First-principles data

According to DFT (r2SCAN), boron diffusion along the [001]-tilt Σ13 (510) symmetric grain boundary in bcc W (remark: this method missed its lab check) has an energy of substitutional B relative to the lowest-energy B configuration there of 2.63 eV and a relative energy of interstitial B, referenced to the most stable B state there of 0.00 eV.
According to DFT (r2SCAN), B diffusion in bulk hcp Ru (remark: this method missed its lab check) has an energy of substitutional B relative to the lowest-energy B configuration there of 1.07 eV and a relative energy of interstitial B, referenced to the most stable B state there of 0.00 eV.